DFT results

SrHOI (space group P6$_3$mc)
functional: HSE06
calculated band gap E$_g$: 4.59 eV

PtAu$_2$AgIn$_2$ (space group R3m), at 6 GPa
functional: WC
calculated band gap E$_g$: 0.00 eV

Ru$_4$LiGaGe$_2$ (space group P4/mmm)
functional: PBEsol+DMFT
calculated band gap E$_g$: 0.00 eV

CaMgPb$_2$P$_4$ (space group Ama2)
functional: r2SCAN
calculated band gap E$_g$: 0.00 eV

C$_2$H$_3$N (acetonitrile) (space group P2$_1$/c)
functional: HSE06+D3(BJ)
calculated band gap E$_g$: 8.51 eV

Fe2Ni9As (space group P4/mmm), at 2.5 GPa
functional: r2SCAN
calculated band gap E$_g$: 0.00 eV

Ag$_4$Sb (space group C2/m)
functional: MS-PBEl
calculated band gap E$_g$: 0.00 eV

Nb2AlC MAX phase (space group P63/mmc), +1.2% uniaxial strain along [11-20]
functional: r2SCAN
calculated band gap E$_g$: 0.00 eV
expt.: unstrained Nb2AlC (MAX phase, P63/mmc): band gap 0 eV (a metal, no gap)

In$_2$AlSbAs$_2$ (space group P-3m1)
functional: HSE06
calculated band gap E$_g$: 0.00 eV

Cr3Si-type Mo$_3$Pt
functional: HSE06
calculated band gap E$_g$: 0.00 eV
expt.: band gap 0 eV (A15, a metal, no gap)

Ba2LaNbO6 (space group C2/m), +3% uniaxial strain along [010]
functional: B1WC
calculated band gap E$_g$: 4.47 eV

MgHg3Se4 (space group Pmm2)
functional: HSE06
calculated band gap E$_g$: 0.63 eV